Calculated properties

Compound  Symmetry  Functional  Result
Sr3Mg2Cu2P4  P-3m1  DFT-r2SCAN  mean Bader basin volume (Sr) 18.6 Å³; mean Bader basin volume (Mg) 6.4 Å³; mean Bader basin volume (Cu) 17.3 Å³; mean Bader basin volume (P) 34.0 Å³
Ta2Te3  P21/m  r2SCAN+rVV10  mean Bader basin volume (Ta) 16.6 Å³; mean Bader basin volume (Te) 32.7 Å³
ZrNbBi  I4/mmm  DFT-r2SCAN  mean Bader basin volume (Zr) 17.4 Å³; mean Bader basin volume (Nb) 18.8 Å³; mean Bader basin volume (Bi) 31.2 Å³
FrRb$_3$At$_4$  #65  r2SCAN+rVV10  mean Bader basin volume (Fr) 47.1 Å³; mean Bader basin volume (Rb) 32.0 Å³; mean Bader basin volume (At) 71.2 Å³
Mg$_4$IrPtGe$_2$  #187  DFT-r2SCAN  mean Bader basin volume (Mg) 6.3 Å³; mean Bader basin volume (Ir) 36.9 Å³; mean Bader basin volume (Pt) 34.7 Å³; mean Bader basin volume (Ge) 21.3 Å³
CeNiB$_4$  #139  DFT-r2SCAN  mean Bader basin volume (Ce) 16.9 Å³; mean Bader basin volume (Ni) 11.2 Å³; mean Bader basin volume (B) 8.4 Å³
Sc2Cu6Al  P-3m1  DFT-r2SCAN  mean Bader basin volume (Sc) 11.3 Å³; mean Bader basin volume (Cu) 16.2 Å³; mean Bader basin volume (Al) 10.4 Å³
Cs$_3$Ba$_2$NpSe$_6$  #12  r2SCAN+rVV10  mean Bader basin volume (Cs) 40.3 Å³; mean Bader basin volume (Ba) 28.7 Å³; mean Bader basin volume (Np) 20.0 Å³; mean Bader basin volume (Se) 41.3 Å³
Y$_2$Au$_3$Sn  #25  DFT-r2SCAN  mean Bader basin volume (Y) 15.7 Å³; mean Bader basin volume (Au) 25.8 Å³; mean Bader basin volume (Sn) 25.8 Å³
Cs$_2$B$_4$O$_5$(OH)$_4$·H$_2$O  #2  DFT-r2SCAN  mean Bader basin volume (Cs) 35.2 Å³; mean Bader basin volume (H) 1.9 Å³; mean Bader basin volume (B) 1.4 Å³; mean Bader basin volume (O) 16.8 Å³
Rb$_2$NaAlP$_2$  #72  r2SCAN+rVV10  mean Bader basin volume (Rb) 29.5 Å³; mean Bader basin volume (Na) 9.5 Å³; mean Bader basin volume (Al) 6.8 Å³; mean Bader basin volume (P) 41.6 Å³
LaGa$_2$Al$_3$  #12  DFT-r2SCAN  mean Bader basin volume (La) 23.9 Å³; mean Bader basin volume (Ga) 25.9 Å³; mean Bader basin volume (Al) 14.9 Å³